Computed values

Calculations on the gas-phase reaction HfCp2Cl2 + cyclo[NHSiH2NHSiH2] → Hf(NHSiH2NHSiH2Cl)Cp2Cl (second reactant: a molecular model of a silazane ring of two Si; surface modeled: silicon nitride) with ωB97X-D3(BJ) (remark: a structure keeps a stray imaginary mode) yield a S(products) − S(reactants) at 298 K and 1 bar of -175.0 J/(mol K) and a vibrational zero-point term in Δ_rH of 6.3 kJ mol⁻¹.

Calculations on O in place of N at the 180° domain wall on (21-30) in wurtzite GaN (an IDB* with a kink every 2½ cells, whose step moves those kinks, charge +1, one defect per 87 Å² of wall) with r²SCAN on r²SCAN+rVV10 geometries (remark: not checked against measurements; uncorrected for its images' field, which can attract the wall) yield a binding energy of the defect to the domain wall, positive for attraction of 0.195 eV and an abs(ΔE) between the two domains of 0.000 eV.